{"compound": "Al4ZrGeO10", "space_group": "Amm2, orthorhombic", "method": "DFT (r2SCAN)", "ΔE_f [eV/atom]": -3.1}